DFT results

DFT-r2SCAN run on CuZn2Y2 (#12) finished: DOS within ~0.2 eV of E_F = 0.669 states/eV per atom, isotropic shear modulus μ (Hill approximation) = 27.12 GPa, Young's modulus (Voigt–Reuss–Hill average) = 72.27 GPa, isotropic Poisson ratio (VRH) = 0.332, longitudinal sound speed in the polycrystalline material = 4.236 km s⁻¹, S-wave velocity of the polycrystalline material = 2.123 km s⁻¹
EAM (force field) run on CuNi5Al2 (I4/mmm) finished: isotropic shear modulus μ (Hill approximation) = 38.76 GPa, Young's modulus (Voigt–Reuss–Hill average) = 102.6 GPa, second-order elastic constant C11 = 168.2 GPa, second-order elastic constant C12 = 44.12 GPa, second-order elastic constant C13 = 82.34 GPa, second-order elastic constant C33 = 122.1 GPa
DFT-r2SCAN run on Al5Pt (#164) finished: DOS within ~0.2 eV of E_F = 0.358 states/eV per atom
DFT-r2SCAN run on Al2BaO4 (#182), biaxially strained by +2.4% in the (0001) plane (remark: doubtful) finished: hole effective mass m_h* harmonically averaged over directions = 2.655 mₑ
DFT-r2SCAN run on Pt2Si3 (#194) finished: DOS within ~0.2 eV of E_F = 0.252 states/eV per atom
DFT (LDA) run on Lu2C (#164) finished: E_form = -0.34 eV/atom
DFT (LDA) run on MnHg3Se4 (P-43m), spins ferromagnetic finished: theoretical band-gap energy = 0.00 eV
GAM run on NaOsBr6 (R-3m), at 1 GPa (remark: doubtful: the gap is so narrow that the bands may be crossed or inverted) finished: theoretical band-gap energy = 0.10 eV
revTPSS run on HgCd2MgS4 (#121), uniaxial strain ε = -0.8% along [100] finished: optical absorption threshold at 10 per micron = 2.755 eV, reflectivity at 589 nm = 20.77 %, refractive index at a wavelength of 589 nm = 2.647, absorption index k at 589 nm = 0.251, refractive index at a wavelength of 193 nm = 2.176, absorption index k at 193 nm = 1.583
DFT-HSE06 run on NbCs2Br2I4 (#139) (remark: doubtful: it includes the strain energy of another functional's geometry) finished: E_form = -1.27 eV/atom
MACE-MPA-0 (machine-learned potential) run on Mg2SnCd2Se5 (#107) (remark: without LO-TO splitting) finished: highest Γ-point phonon frequency = 215 1/cm
PET-OMAD-S (machine-learned potential) run on BiScTe3 (R3m) (remark: without LO-TO splitting) finished: highest Γ-point phonon frequency = 215 1/cm